Computed values

Q: What does PBE0-D3(BJ) on r²SCAN+rVV10 geometries give for the reaction Si-O + H2 → Si-H + H-O of one molecule with one Si-O bond in amorphous SiO2 (at one 1.63 Å bond picked as typical, with the attacked Si bonded to 4 O, and the leaving O to 2 Si at an angle of 142° to the bond) (remark: barely checked against measurements; a learned potential made the glass; probably about 0.2 eV too low, to judge by coupled cluster on molecules)?
A: The saddle-point energy (isolated molecule + pristine glass taken as zero) is 2.63 eV and the activation barrier ΔE‡ referenced to the molecule's most stable precursor state at the bond is 2.77 eV.

Q: What does r²SCAN+rVV10 give for the reaction MoOCl4 → MoOCl3* + Cl* at a full inhibitor layer of aniline (bound by aniline → C6H6N* + ½ H2; 2.0 per nm²) on clean W(110) surface (1.48 nm² supercell) (remark: not checked against measurements)?
A: The saddle-point energy relative to the isolated reactants is -5.21 eV, the surface reaction barrier starting from the adsorbed state is 0.50 eV and the energy of the adsorbed products relative to the separated reactants is -5.50 eV.

Task: estimate the optB88-vdW//r²SCAN+rVV10 result for the reaction [C2H3O2]* + MoO2Cl2 → Cl* + [C2H3O2]MoO2Cl at a full inhibitor layer of acetic acid (bound by AcOH + NH2* → C2H3O2* + NH3; 4.3 per nm²), less one molecule per cell, on non-crystalline Si3N4 with 4.3 surface NH2 and 4.3 surface NH per square nanometer (1.16 nm² supercell) (remark: not checked against measurements; from a constrained structure, not a true saddle; its edge-sharing tetrahedra may be unusually reactive; one patch of a glass that a learned potential made; the slab has a lower form).
Answer: saddle-point energy relative to the isolated reactants 0.53 eV and surface reaction barrier starting from the adsorbed state 1.82 eV

Task: estimate the r²SCAN+rVV10 result for the reaction [C2H5O]* + Hf(NEtMe)4 → NEtMe* + [C2H5O]Hf(NEtMe)3 (Hf(NEtMe)4 = tetrakis(ethylmethylamido)hafnium) at a full inhibitor layer of ethanol (bound by EtOH → C2H5O* + ½ H2; 5.7 per nm²), less one molecule per cell, on clean Ru(0001) surface (1.57 nm² supercell) (remark: not checked against measurements; an unconfirmed saddle; the top may be a constrained point on the way into the layer).
Answer: saddle-point energy relative to the isolated reactants 0.66 eV and surface reaction barrier starting from the adsorbed state 1.45 eV

Q: What does optB88-vdW//r²SCAN+rVV10 give for the reaction Mo(C6H6)2 → Mo(C6H6)* + C6H6 at a full inhibitor layer of bis(dimethylamino)dimethylsilane (bound by SiMe2(NMe2)2 + H* → SiC4H12N* + C2H7N; 1.8 per nm²), less one molecule per cell, on amorphous Al2O3 with 7.2×10¹⁴ OH/cm² (1.11 nm² supercell) (remark: not checked against measurements; a structure isn't fully relaxed; from a constrained structure, not a true saddle; one patch of a glass that a learned potential made; the slab has a lower form; the true top may be higher)?
A: The saddle-point energy relative to the isolated reactants is -0.22 eV and the increase in TS energy caused by the inhibitor, relative to the uninhibited surface, each at its best site is -0.84 eV.